DFT results

compound  space group  method  enthalpy of formation [eV atom⁻¹]
monoclinic SY₆Zn₂  P2₁/c, no. 14  DFT (r2SCAN)  -0.66
cubic Fe₃Ta  Fm-3m, no. 225  DFT (r2SCAN)  -0.01
monoclinic F₈InNp₂  C2/m, no. 12  r2SCAN+U  -3.63
Cs2PuCl4  I4/mmm  r2SCAN+U  -2.27
Y6AgSe5  C2/m  DFT (r2SCAN)  -1.74
orthorhombic SnZr  Pnma, no. 62  DFT (r2SCAN)  -0.51
HgVSeS  R3m  r2SCAN+rVV10  -0.70
Ag2SnF7  C2/c  DFT (r2SCAN)  -1.97
Bi3ScS6  P21/m  r2SCAN+rVV10  -0.81
monoclinic CsNpTe₃Tl  P2₁/m, no. 11  r2SCAN+rVV10  -1.00
Ra3Rh2H12  P-3m1  DFT (r2SCAN)  -0.56
orthorhombic CuFrTe₃U  Cmcm, no. 63  r2SCAN+rVV10  -0.95
tetragonal GaPt₁₂Sn₃  P4/mmm, no. 123  DFT (r2SCAN)  -0.41
monoclinic FN₃O₂S₄  P2₁/c, no. 14  r2SCAN+rVV10  -0.28
orthorhombic CCaCo₂P  Cmcm, no. 63  DFT (r2SCAN)  -0.43
cubic F₆NaPa  Fm-3m, no. 225  DFT (r2SCAN)  -3.81
monoclinic CrK₂Se₄Y  P2/m, no. 10  r2SCAN+rVV10  -1.54
rhombohedral Fe₉NbSc₂  R-3m, no. 166  DFT (r2SCAN)  0.00
orthorhombic CuEu₂KS₆  Fddd, no. 70  DFT (r2SCAN)  -1.31
orthorhombic As₂SeTeZr₂  Imm2, no. 44  DFT (r2SCAN)  -1.11
orthorhombic Cu₃Ni₂Pd₃  Immm, no. 71  DFT (r2SCAN)  -0.03
AgAl  P21/m  DFT (r2SCAN)  -0.02
LaMn2Rh3  P6/mmm  DFT (r2SCAN)  -0.48
Cr4Pt15Cu  P4/mmm  DFT (r2SCAN)  -0.29